Computed values

Formula	Space group	System	Functional	Remark	Result
4H-SiC	P63mc	Mn on Si's site, 4H polytype, charge -2, spin 5/2, on the hexagonal site of Si, about C3v symmetry, nucleus: C with 4 Si at 1.87 to 1.91 Å, 4.79 Å from the atom with the most spin, mean of 3 alike	PBEsol on HSE06 geometries	-	isotropic HFCC for ¹³C 1.82 MHz; dipolar part of the ¹³C hyperfine interaction, (A∥ − A<sub>iso</sub>)/2 0.25 MHz; Voronoi spin population of the atom 0.007 electrons
cubic C	Fd-3m	vacancy–N defect pair (VC–NC), charge -1, spin 1, about C3v symmetry, nucleus: C with 4 C at 1.50 to 1.56 Å, 1.5 Å from the atom with the most spin, mean of 6 alike	r2SCAN on HSE06 geometries	in a test radical the isotropic part was over 25% off the all-electron value	isotropic HFCC for ¹³C -7.15 MHz; dipolar part of the ¹³C hyperfine interaction, (A∥ − A<sub>iso</sub>)/2 1.06 MHz
beta-Si3N4	P63/m	B on Si's site next to C on N's site, charge -1, spin 1/2, on the N site with 3 Si at a mean 1.73 Å, about Cs symmetry, nucleus: C with 1 B at 1.64 Å and 2 Si at 1.82 Å, part of the defect and with the most spin	r2SCAN on HSE06 geometries	in a test radical the isotropic part was over 25% off the all-electron value	isotropic HFCC for ¹³C 118 MHz; dipolar part of the ¹³C hyperfine interaction, (A∥ − A<sub>iso</sub>)/2 68.1 MHz